{"compound": "Ta(CH3O)(NH3) adsorbed on the N termination of epsilon-TaN(10-11)", "method": "rev-vdW-DF2", "nearest-neighbour Ta_ads–N_surf distance [Å]": 2.03, "shortest adsorbate-surface Ta-Ta bond length [Å]": 2.87, "intra-adsorbate Ta–O bond length [Å]": 1.89, "intra-adsorbate C–O bond length [Å]": 1.41, "intra-adsorbate Ta–N bond length [Å]": 2.31}